Calculated properties

We ran RPBE ΔSCF on r2SCAN+rVV10 geometries on a surface Al atom (bonded to 6 Ru and 4 Al, and to Cl of the adsorbate; level with the adsorbate-free surface's top heavy atom) beside adsorbed atomic Cl on bare RuAl(110) (coverage 1.00 per nm²) (remark: its lab check passed, but had no case like this) and found that its core-level Al 2p3/2 binding-energy shift (relative to the substrate's own line) is 0.64 eV.
When the gas-phase dissociative electron attachment e⁻ + Hnacnac → nacnac⁻ + H (parent molecule: N,N'-dimethyl-2,4-pentanediimine (enamine), nacnac: the neutral radical of the N,N'-dimethyl-2,4-pentanediiminato ligand) is calculated with B2GP-PLYP-D3(BJ)//ωB97X-D3(BJ) (remark: not checked against measurements), the thermochemical threshold energy at 0 K is 2.11 eV.
We ran ωB97M-V/SMD//B3LYP-D4 on the aqueous cleavage of the Si-N bond of Si(NHSiH3)2(OH)-NHSiH3 (a cluster model of silicon nitride) by NH2OH (by its O) (3 additional explicit water molecules, 1 M etchant, associative mechanism) (remark: this method missed its lab check) and found that its Gibbs energy of the reactant complex relative to the separated reactants (25 °C) is 17.9 kJ/mol, its Gibbs energy of the first transition state relative to the separated reactants (Si-O forms, 25 °C) is 56.9 kJ/mol, its Gibbs energy of the first intermediate relative to the separated reactants (adduct, 25 °C) is 52.0 kJ/mol, its Gibbs energy of the second transition state relative to the separated reactants (H transfer, 25 °C) is 65.5 kJ/mol, its Gibbs energy of the second intermediate relative to the separated reactants (adduct, 25 °C) is 30.7 kJ/mol and its Gibbs energy of the third intermediate relative to the separated reactants (adduct, 25 °C) is 31.3 kJ/mol.
We ran DFT (LDA) on planar-constrained hexagonal h-Al₀.₆₇Sc₀.₃₃N with 8.33% of the cations replaced by Ga (ε_xx = ε_yy = -1% referred to the wurtzite phase's (0001) plane, one SQS realization, Al₂₈Sc₁₆Ga₄N₄₈) (remark: not checked against measurements) and found that its energy relative to the wurtzite film is 268.0 meV per formula unit.